When the Ti–Sc complex (Ti_{Al}–Sc_{Al}) in AlN (charge 0, spin 1/2, about Cs symmetry, nucleus: Al with 4 N at 1.87 to 1.90 Å, 3.16 Å from the atom with the most spin, mean of 2 alike) is calculated with PBEsol on HSE06 geometries (remark: the isotropic part lacks core polarization), the ²⁷Al Fermi contact coupling A_iso is 15.2 MHz and the ²⁷Al dipolar hyperfine coupling b (A∥ = a_iso + 2b) is 1.06 MHz.